HSE run on Cs2K2AuBi [P-6m2, no. 187] finished: calculated band gap = 1.15 eV
HSE run on Tl4HgTe3 [Ibam, no. 72] finished: calculated band gap = 0.41 eV